Compound  Case  Theory  Remark  Reaction energy before product desorption, relative to the separated reactants [eV]
bare W(110)  reaction ethanedithiol → C2H5S2* + H* (ethanedithiol = 1,2-ethanedithiol), 1.13 nm² cell  r2SCAN+rVV10  not checked against measurements  -4.94